DFT results

Si3Ge7 in Cm; GFN1-xTB (tight binding); bulk elastic modulus 74 GPa
InGaSeTe in R3m, -1.5% biaxial strain in the (0001) plane; PET-OMAD-S+D3(BJ) (machine-learned potential); atomic volume 27.0 Å3/atom
BaFCl in F-43m, under 2 GPa pressure; LDA; cell length a 6.652 Å; ρ 4.328 g/cc; average nearest-neighbour interatomic distance 2.880 Å; shortest center-to-vertex distance in the Ba coordination polyhedron 2.880 Å; maximum first-shell Ba–neighbour separation r_max 2.880 Å; relative change in volume ΔV/V_0 -3.848 % [observed: BaFCl (tetragonal, P4/nmm) at ambient pressure: density 4.51 g/cm³ (291 K)]
FeCoPt2 in I-4m2; GGA-PBE; Drude ħω_p (c-axis component) 5.216 eV; ρ × λ (directional average) 9.402 10⁻¹⁶ Ω m²; in-plane ρλ product 10.17 10⁻¹⁶ Ω m²; bulk resistivity × MFP, c direction 8.170 10⁻¹⁶ Ω m²
YSc2GaN4 in Cm, under 12 GPa pressure; GGA-PBEsol; orientationally averaged effective hole mass (harmonic average) 0.503 m_e
GeSi2N4 in P21/m, -1% biaxial strain parallel to (010); GGA-PBEsol; orientationally averaged effective hole mass (harmonic average) 1.066 m_e
SnPtS4, sheet, +3% uniaxial strain along a shortest lattice vector, other dimensions held; r²SCAN; computed direct gap E_g,dir 1.894 eV
GeSnO4 in Cmmm; GW (G0W0 from PBE); computed direct gap E_g,dir 2.641 eV